DFT results

[r²SCAN+rVV10] a-Al2O3 with F coverage of 7.2 nm⁻², surface Al atom (bonded to F and 4 O, and to I of the adsorbate; 1.9 Å below the adsorbate-free surface's top heavy atom) beside intact adsorbed SiH2I2, adsorbate coverage of 0.90 per nm² (remark: one small patch, and a learned potential made the glass; the surface is metastable, as it has a lower form): bond length d(Al-F) = 1.81 Å, shortest Al-O bond distance = 1.82 Å, longest Al-O bond distance = 1.99 Å, r(Al_surf–I_ads) = 2.97 Å